First-principles data

With r²SCAN+rVV10, we obtain for Ge1 Se3 Te2 Y6 (C2/m, No. 12) a states at the Fermi level of 0.38 per eV per atom.
Calculations on NaCl-type cerium monoxide with r²SCAN+U yield a bulk modulus of 132 GPa.
With r2SCAN, we obtain for Li5NbO5 (C2/m) a bulk over shear modulus of 1.50, a longitudinal sound speed of 7.92 km/s, a transverse sound speed of 4.70 km/s, a mean sound speed of 5.21 km/s, a Debye temperature of 728 K and a minimum lattice thermal conductivity of 2.1 W/(m K).
Calculations on Co1 F4 Na1 (P21/c, No. 14) with r²SCAN+U yield a largest spin moment within a sphere of 3.08 μB, a mean spin splitting in the top 1 eV of filled states of 0.016 eV, a mean spin splitting in the bottom 1 eV of empty states of 0.004 eV and a best other order less best altermagnet of -0.1 meV per magnetic atom.
Calculations on Nb3Ru4Ga (R-3m) with r2SCAN yield a unscreened plasma energy of free electrons of 2.50 eV, a least unscreened plasma energy over polarisations of 1.87 eV, a lowest plasmon of 14.36 eV, a sunlight absorbed by an opaque piece of 42 %, a daylight through a 10 nm film of 12 % and a width of hyperbolic range of 0.00 eV.
Calculations on calcium selenite (P21, No. 4) with r2SCAN yield an electron density of states mass of 6.6 m_e, an effective density of conduction states at 300 K of 4.2e+20 per cm³, a distance to the next conduction band of 0.00 eV, a hole mass of 4.3 m_e, a hole density of states mass of 3.4 m_e and an effective density of valence states at 300 K of 1.5e+20 per cm³.
With r2SCAN, we obtain for Au2 Ca1 Hf1 (P4/mmm, No. 123) a resistivity times mean free path along worst axis of 28.3 ×10⁻¹⁶ Ω m².
Calculations on Na2Cr2PaS6 (C2/m) with r2SCAN yield a mean Bader basin volume (Na) of 9.5 Å³, a mean Bader basin volume (Cr) of 10.3 Å³, a mean Bader basin volume (Pa) of 18.6 Å³ and a mean Bader basin volume (S) of 29.3 Å³.
Calculations on Zr8Sn2Sb (C2/m) with r2SCAN yield a field gradient Vzz (Sn) of 6.82 ×10²¹ V/m², a field gradient's asymmetry (Sn) of 0.03, a field gradient Vzz (Sb) of -5.26 ×10²¹ V/m², a field gradient's asymmetry (Sb) of 0.72, a quadrupole coupling size (Sb) of 69.0 MHz and a highest NQR line (Sb) of 19.1 MHz.
Calculations on Pt3Zn8 (C2/m) with r2SCAN yield an elastic constant (C44) of 87.7 GPa, an elastic constant (C55) of 53.5 GPa, an elastic constant (C66) of 66.6 GPa, an elastic constant (C15) of -14.9 GPa, an elastic constant (C25) of -22.6 GPa and an elastic constant (C35) of 25.8 GPa.
With r²SCAN+rVV10, we obtain for As2 Bi1 La4 Sb1 (P2/m, No. 10) a volume of 32.4 Å³/atom.
With r2SCAN, we obtain for C4 Fe1 La3 (C2/m, No. 12) a states at the Fermi level of 0.36 per eV per atom.
Calculations on Br4 Pd1 Sr1 (I-4m2, No. 119) with HSE06 yield a calculated band gap of 2.19 eV.
With r2SCAN, we obtain for Rb3Ca(PO4)2 (C2/m) a magnetisation of 0.052 T.
With r²SCAN+U, we obtain for Cu6 Mo1 O8 (Pm-3, No. 200) a volume of 10.7 Å³/atom.
With r2SCAN, we obtain for C1 La2 Mo2 Si2 (C2/m, No. 12) a states at the Fermi level of 0.22 per eV per atom.